Crystal & Space group & Case & Theory & Remark & Result & measured \\
\hline
Sr$_3$CaO$_4$ & Cmmm & - & rigid-ion Morse (force field) & - & shear modulus (VRH average) 46.10 GPa; VRH-averaged elastic modulus E 117.0 GPa; Poisson's ratio (Voigt–Reuss–Hill average) 0.269; polycrystalline longitudinal sound velocity 5.555 km/s; S-wave velocity of the polycrystalline material 3.123 km/s; Debye temperature from elastic wave velocities 409.6 K & - \\
RhSn2 & I4/mcm & - & HISS & - & calculated band gap E$_g$ 0.0 eV & band gap = 0 eV (C16, a metal, no gap) \\
Cs2N3I & P4/mbm & - & r2SCAN+D3(BJ) & - & highest phonon frequency at q = 0 for the cell used in the calculation 2111 cm⁻¹ & - \\
zinc-blende GaSb & F-43m & +2.4% biaxial strain in the (111) plane & DFT (r2SCAN) & - & average volume per atom 30 Å^3/atom & - \\
CsZnBiBr$_6$ & P312 & - & r2SCAN+D3(BJ) & doubtful & effective mass of electrons 1.04 m_0 & - \\
GaAlS$_3$ & Cc & +1.5% strain along [001], no Poisson relaxation & SOGGA11-X & - & calculated band gap E$_g$ 5.2 eV & - \\
AuP & Imma & - & TASK & - & calculated band gap E$_g$ 0.5 eV & - \\
V$_4$GaGe & P4/mmm & - & DFT (PBEsol) & - & average volume per atom 13 Å^3/atom & - \\